Simulation summary

La4O4Se2S [Amm2, No. 38]
functional: DFT-r2SCAN
compression modulus: 83 GPa

ZnRh3Mn2 [Cmmm, No. 65]
functional: DFT-r2SCAN
cell volume per atom: 13.7 A^3/atom

YInGe [Cmcm]
functional: DFT-r2SCAN
Ge 4s PDOS per atom integrated over occupied states: 1.4
centre of gravity of the occupied Ge 4s states with respect to the Fermi energy: -8.42 eV
Ge 4p PDOS per atom integrated over occupied states: 3.0
centre of gravity of the occupied Ge 4p states with respect to the Fermi energy: -2.59 eV

PdCa3 [Pnma, No. 62]
functional: DFT-r2SCAN
cell volume per atom: 31.5 A^3/atom

CuNa4PoO6 [C2/c, No. 15]
functional: r²SCAN+U
cell volume per atom: 12.3 A^3/atom

CuLuSeS [P3m1, No. 156]
functional: DFT-r2SCAN
S quadrupolar coupling constant CQ (absolute value): 5.06 MHz
maximum sulfur nuclear quadrupole resonance (NQR) frequency: 2.53 MHz

pyroxene MnCaGe2O6
functional: r²SCAN+U
single-crystal elastic constant C11: 192 GPa
single-crystal elastic constant C12: 75.0 GPa
single-crystal elastic constant C13: 68.3 GPa
single-crystal elastic constant C22: 125 GPa
single-crystal elastic constant C23: 64.0 GPa
single-crystal elastic constant C33: 209 GPa

CeAg2Rb3Cl9 [P-3m1, No. 164]
functional: r²SCAN+rVV10
E_hull: 38 meV per atom
cohesive energy of the solid: 3.55 eV/atom
density ρ: 3.49 g/cm³